With PBE0-D3(BJ)/SMD//B3LYP-D4, we obtain for Si-O bond breaking by F⁻(aq) in SiO2 modeled as a Si(OH)2F-OSiH3 cluster (plus 3 explicit H2O, etchant conc. 1 M, proceeding associatively) (remark: this method missed its lab check) a Gibbs energy of the reactant complex relative to the separated reactants (25 °C) of 5.2 kJ/mol, a Gibbs energy of the first transition state relative to the separated reactants (Si-F forms, 25 °C) of 27.2 kJ/mol, a Gibbs energy of the intermediate relative to the separated reactants (adduct, 25 °C) of 5.1 kJ/mol, a Gibbs energy of the second transition state relative to the separated reactants (Si-O breaks, 25 °C) of 58.6 kJ/mol and a Gibbs energy of the product complex relative to the separated reactants (25 °C) of 15.4 kJ/mol.
With LC-ωPBE-D3(BJ)/SMD//B3LYP-D4, we obtain for the aqueous cleavage of the Si-O bond of Si-OH at a corner of the cage Si4O6, whose other corners bear H (a cluster model of SiO2) by HF with H3O⁺ (associative mechanism, 3 additional explicit waters, preformed etchant complex at 1 mol/L) (remark: this method missed its lab check) a Gibbs energy of the reactant complex relative to the separated reactants (25 °C) of 34.0 kJ/mol, a Gibbs energy of the first transition state relative to the separated reactants (Si-F forms, 25 °C) of 52.2 kJ/mol, a Gibbs energy of the first intermediate relative to the separated reactants (adduct, 25 °C) of 43.7 kJ/mol, a Gibbs energy of the second intermediate relative to the separated reactants (adduct, 25 °C) of 29.2 kJ/mol, a Gibbs energy of the third transition state relative to the separated reactants (Si-O breaks, 25 °C) of 41.4 kJ/mol and a Gibbs energy of the product complex relative to the separated reactants (25 °C) of 29.0 kJ/mol.
With LC-ωPBE-D3(BJ)/SMD//B3LYP-D4, we obtain for silicon–hydrogen bond cleavage in Si(OH)3-H by HF under aqueous conditions (plus 3 explicit H2O, etchant conc. 1 M, proceeding associatively) (remark: this method missed its lab check) a Gibbs energy of the reactant complex relative to the separated reactants (25 °C) of 16.3 kJ/mol, a Gibbs energy of the first transition state relative to the separated reactants (Si-F forms and 2 H transfers, 25 °C) of 50.7 kJ/mol, a Gibbs energy of the intermediate relative to the separated reactants (adduct, 25 °C) of 52.4 kJ/mol, a Gibbs energy of the second transition state relative to the separated reactants (Si-H breaks and H transfer, 25 °C) of 75.8 kJ/mol and a Gibbs energy of the product complex relative to the separated reactants (25 °C) of -83.3 kJ/mol.
Calculations on the aqueous oxidation of the Ge-Si bond of GeH2-Si on an edge of a ten-atom cage cut from silicon and capped with H, as on a (100) face, with Si elsewhere (a cluster model of SiGe) by HO2⁻ (reactants plus 3 explicit H2O, etchant conc. 1 M, multistep oxidative route) with ωB97M-V/SMD//B3LYP-D4 (remark: this method missed its lab check) yield a Gibbs energy of the reactant complex relative to the separated reactants (25 °C) of 26.2 kJ/mol, a Gibbs energy of the first transition state relative to the separated reactants (Si-O forms, 25 °C) of 35.5 kJ/mol, a Gibbs energy of the intermediate relative to the separated reactants (with the bond whole, 25 °C) of 9.4 kJ/mol, a Gibbs energy of the second transition state relative to the separated reactants (Ge-O forms, Ge-Si breaks and O-O breaks, 25 °C) of 56.4 kJ/mol and a Gibbs energy of the product complex relative to the separated reactants (25 °C) of -385.1 kJ/mol.
Calculations on the aqueous cleavage of the Si-N bond of Si(NH2)-NH at a corner of the cage Si4(NH)6, whose other corners bear H (a cluster model of silicon nitride) by acid hydrolysis with H3O⁺ (3 further explicit waters, etchant at 1 mol/L, associative path) with ωB97M-V/C-PCM//B3LYP-D4 (remark: this method missed its lab check) yield a Gibbs energy of the reactant complex relative to the separated reactants (25 °C) of -19.9 kJ/mol, a Gibbs energy of the first transition state relative to the separated reactants (Si-O forms, 25 °C) of -7.3 kJ/mol, a Gibbs energy of the intermediate relative to the separated reactants (adduct, 25 °C) of -18.9 kJ/mol, a Gibbs energy of the second transition state relative to the separated reactants (Si-N breaks, 25 °C) of -16.3 kJ/mol and a Gibbs energy of the product complex relative to the separated reactants (25 °C) of -151.0 kJ/mol.
Calculations on the aqueous cleavage of the Si-O bond of Si(OH)2-O in the ring Si(OH)2O(Si(OH)2O)3 (a cluster model of SiO2) by OH⁻ (3 further explicit waters, etchant at 1 mol/L, associative path) with PBE0-D3(BJ)/SMD//B3LYP-D4 (remark: this method missed its lab check) yield a Gibbs energy of the reactant complex relative to the separated reactants (25 °C) of -55.8 kJ/mol, a Gibbs energy of the first transition state relative to the separated reactants (Si-O forms and H transfer, 25 °C) of -6.8 kJ/mol, a Gibbs energy of the intermediate relative to the separated reactants (adduct, 25 °C) of -11.7 kJ/mol, a Gibbs energy of the second transition state relative to the separated reactants (Si-O breaks, 25 °C) of 4.3 kJ/mol and a Gibbs energy of the product complex relative to the separated reactants (25 °C) of -42.1 kJ/mol.
Calculations on B–O scission in [B(OH)3-OH]⁻(aq) by HF(aq) (extra explicit H2O: 3, etchant: 1 mol/L, mechanism: dissociative) with r²SCAN-D4/SMD//B3LYP-D4 (remark: this method missed its lab check) yield a Gibbs energy of the reactant complex relative to the separated reactants (25 °C) of -6.3 kJ/mol, a Gibbs energy of the first transition state relative to the separated reactants (B-O breaks, 25 °C) of -0.3 kJ/mol, a Gibbs energy of the intermediate relative to the separated reactants (with the bond broken and nothing in its place, 25 °C) of -38.0 kJ/mol, a Gibbs energy of the second transition state relative to the separated reactants (B-F forms, 25 °C) of -7.1 kJ/mol and a Gibbs energy of the product complex relative to the separated reactants (25 °C) of -28.3 kJ/mol.
Calculations on SiH(GeH3)2-H + H2O (aqueous Si-H cleavage, SiGe cluster model) (extra explicit H2O: 3, medium: pure water, mechanism: direct with no adduct) with r²SCAN-D4/SMD//B3LYP-D4 (remark: this method missed its lab check) yield a Gibbs energy of the reactant complex relative to the separated reactants (25 °C) of 19.2 kJ/mol, a Gibbs energy of the transition state relative to the separated reactants (Si-O forms, Si-H breaks and 4 H transfers, 25 °C) of 115.0 kJ/mol and a Gibbs energy of the product complex relative to the separated reactants (25 °C) of -33.6 kJ/mol.